Computed values

According to GGA-PBE, MnAlSi [Fdd2] has a net spin moment of 0.00 Bohr magnetons per atom.

According to HSE06 hybrid DFT, KBaLu(BO3)2 [R3m] has a calculated band gap of 5.93 eV.

At the r2SCAN meta-GGA level, ScTaMoO$_7$ [P31c, trigonal] shows a mass density of 3.47 g/cm3, an energy above the lowest-energy combination of other phases of 113 meV per atom and a cohesive energy E$_c$ of 6.57 eV atom⁻¹.

At the r²SCAN+rVV10 level, KNaPdO₂ [Imm2] shows an E$_{form}$ of -1.19 eV atom⁻¹.

According to r²SCAN+rVV10, VI$_2$ [Pbcn, orthorhombic] has an E$_{form}$ of -0.76 eV atom⁻¹. Measurements on VI2 (P-3m1) find a formation enthalpy of -256.1 kJ/mol (298.15 K).

According to r2SCAN meta-GGA, TlCuZrS$_3$ [Cmcm, orthorhombic] has a cell volume per atom of 21.7 Å^3/atom.

At the GGA-PBE level, VMnCoGa [F-43m, cubic] shows a cell volume per atom of 11.9 Å^3/atom.

According to r2SCAN meta-GGA, Ba$_2$TaO$_3$(BO$_3$) [Cc, monoclinic] has an E$_{form}$ of -3.15 eV atom⁻¹.

According to r2SCAN meta-GGA, NaTl$_2$AlF$_6$ [Fm-3m, cubic] has a shear modulus of elasticity of 21.7 GPa and an E-modulus of 57 GPa.

At the r²SCAN+rVV10 level, AgMnP$_2$S$_6$ [C2, monoclinic] shows a cell volume per atom of 20.6 Å^3/atom.

According to r2SCAN meta-GGA, Si$_4$P$_3$H$_7$ [R3, rhombohedral] has an ε$_∞$ (r2SCAN) of 4.24.

At the r2SCAN meta-GGA level, LaCoGe [P4/nmm, tetragonal] (without spin polarization) shows a calculated band gap of 0.00 eV.